First-principles data

Formula & System & Theory & Remark & Result \\
\hline
ZrO$_2$ (polar orthorhombic, No. 29) doped with Al and V on 9.38% and 9.38% of the cation sites respectively & zero stress, single Zr$_{26}$Al$_3$V$_3$O$_{64}$ SQS, single domain, axis 1 ∥ long axis, axis 3 ∥ P (fluorite reference) & r2SCAN meta-GGA & not checked against measurements; the polar phase is strongly distorted & piezoelectric coefficient e$_{31}$ -3.95 C m⁻²; piezoelectric coefficient e$_{32}$ -2.02 C m⁻²; piezoelectric coefficient e$_{15}$ -0.96 C m⁻²; piezoelectric coefficient e$_{24}$ 1.03 C m⁻² \\
Br/Mo(110) with 7.2 Br atoms nm⁻² adsorbed on the originally clean surface & lateral cell area of 0.84 nm² & rev-vdW-DF2//r²SCAN+rVV10 & r2SCAN+rVV10 missed its lab check on level shifts & vacuum level relative to the Fermi level 4.43 eV; work function shift with respect to the unmodified surface -0.34 eV \\
amorphous InGaZnO_x (In/Ga/Zn molar ratio 1/1/2) & O atom (bonded to 1 In and 3 Zn at 1.93 to 2.11 Å), quenched sample no. 2, free of defects & r2SCAN meta-GGA & such values missed their lab check; a learned potential made the glass & C_Q(¹⁷O) 2.34 MHz; η (EFG) 0.54 \\
Lu-doped polar orthorhombic ZrO$_2$ (Pca2₁) with Lu on 12.5% of cation sites and charge-compensating vacancies on 3.12% of O sites & zero stress, single Zr$_{28}$Lu$_4$O$_{62}$ SQS, single domain, axis 1 ∥ long axis, axis 3 ∥ P (fluorite reference) & HSE06 hybrid DFT & not checked against measurements; the polar phase is strongly distorted & piezoelectric coefficient e$_{31}$ -0.26 C m⁻²; piezoelectric coefficient e$_{32}$ -1.13 C m⁻²; piezoelectric coefficient e$_{15}$ -0.04 C m⁻²; piezoelectric coefficient e$_{24}$ 0.92 C m⁻² \\